Computed values

## Na3Li3Lu4O9 in R3m
HSE results
magnetic moment: 0.00 μB/atom

## Ba₆Mn₅O₁₅ in R32
r²SCAN+U results
magnetic moment: 0.00 μB/atom